Simulation summary

r2SCAN with a full core hole gives an O atom (neighbours Ga at 1.90 Å (which has 4 O), In at 2.02 Å (4 O), In at 2.07 Å (5 O)) in low-density amorphous InGaZnO$_4$ (4.75 g/cm³) (melt-quench model no. 8, without defects, 1 eV smearing, energy calibration from the experimental ZnO peak position) (remark: such values missed their lab check; a learned potential made the glass) an onset of the O K-edge absorption (where the cross-section reaches 0.25 Mb) of 531.84 eV, a centroid of the O K-edge absorption (over 528 to 548 eV) of 538.69 eV, a peak energy of the O K-edge absorption (1st of 4 peaks) of 533.3 eV, a peak energy of the O K-edge absorption (2nd of 4 peaks) of 536.5 eV, a peak energy of the O K-edge absorption (3rd of 4 peaks) of 542.2 eV and a peak energy of the O K-edge absorption (4th of 4 peaks) of 544.7 eV.